Computed values

r2SCAN+rVV10 run on Ca2MgBi2 in No. 6, temperature: 300 finished: share of the heat-carrying phonons' scattering that is by four-phonon collisions at 300 K by the Boltzmann equation in r2SCAN = 9.3 %, free path beyond which half of the heat is carried at 300 K by the Boltzmann equation in r2SCAN = 26.8 nm
Boltzmann equation in PET-MAD, on a structure that the potential relaxed and DFT didn't run on SiPS in No. 55, temperature: 300 finished: mean lattice thermal conductivity at 300 K by the Boltzmann equation in a learned potential = 22.46 W/(m K), lattice thermal conductivity in its best direction at 300 K by the Boltzmann equation in a learned potential = 39.70 W/(m K), lattice thermal conductivity in its worst direction at 300 K by the Boltzmann equation in a learned potential = 13.38 W/(m K), ratio of the best direction's lattice thermal conductivity to the worst's at 300 K by the Boltzmann equation in a learned potential = 2.97, mean lattice thermal conductivity with one isotope of each element at 300 K by the Boltzmann equation in a learned potential = 22.86 W/(m K), mean width of the phonons, as a share of their frequency, at 300 K by the Boltzmann equation in a learned potential = 0.60 %
PBEsol run on ordered Ti2NbGa0.5Al0.5H in No. 38, (011) surface plane finished: surface energy = 2.13 J/m²
r2SCAN+rVV10 run on CaO2 (calcium peroxide) in No. 15 finished: density = 3.28 g/cm³, energy above competing phases = -17 meV/atom, cohesive energy = 4.86 eV/atom [measured: CaO2 (I4/mmm): density = 3.23 g/cm³]